Calculated properties

| compound | space group | theory | formation energy [eV/atom] | lab value |
|---|---|---|---|---|
| Na₃VO₄ | #121 | r2SCAN meta-GGA | -2.32 | Na3VO4 (phase not stated): formation enthalpy = -1757 kJ/mol |